DFT results

Li2 Mn3 O10 Si3 (space group C2/c)
functional: hybrid DFT (HSE06)
total magnetic moment per atom: 0.00 μB per atom

In1 Te3 V1 (space group Pc)
functional: r²SCAN+rVV10
remark: the magnetic order is undecided
total magnetic moment per atom: 0.00 μB per atom